Calculated properties

Crystal & Space group & Theory & Result \\
\hline
Li2BaTa2O7 & I4/mmm & DFT (r2SCAN) & mass per unit volume 7.19 g/cm³; energy relative to the most stable decomposition products 11 meV per atom; atomization energy per atom 6.44 eV atom⁻¹ \\
intermetallic Ta$_2$MnAl$_3$ & P6$_3$/mmc & DFT (r2SCAN) & average volume per atom 15 Å^3/atom \\